- SbTi7 [I4/mmm]: PET-MAD-S 1.6 (machine-learned potential) heat of formation -0.19 eV atom⁻¹
- CoPd6Ta [P-6m2]: PET-OMat-S (machine-learned potential) heat of formation -0.23 eV atom⁻¹
- Ba2Cs2STe2 [C2/m]: PBEsol heat of formation -1.41 eV atom⁻¹
- AgCdCsTe2 [I-4m2]: r²SCAN heat of formation -0.73 eV atom⁻¹